DFT results

LiRuGa2, (110)-oriented film, approximately 11 Å thick, with Si on the outermost Ga sites
functional: RPBE
density of electronic states g(E) within roughly 0.2 eV on either side of the Fermi level: 0.447 states/eV per atom

NiAs-type CrTe [P63/mmc], Br substituting for Te, 16.7% Br
functional: HSEsol
total magnetization of the cell: 25 Bohr magnetons
largest local spin magnetic moment μ_spin: 4.070 Bohr magnetons